First-principles data

Task: estimate the HSE06-D3(BJ)//r²SCAN+rVV10 with a CCSD(T) cluster correction result for the etch step (*O)3Si(NH2) + HF(g) → (*O)2SiF(NH2) + *OH (HF breaking the Si-O back bond, with a neighbouring group of the surface as the proton's relay) on α-cristobalite SiO2(101) with 4.9 NH2 per nm² (1.63 nm² cell) (remark: r2SCAN+rVV10 missed its lab check on barriers; the surface is metastable, as it has a lower form).
Answer: activation energy from the adsorbed state 1.50 eV, ΔE$_{TS}$ vs. isolated reactants 0.82 eV and ΔE‡_rev 0.98 eV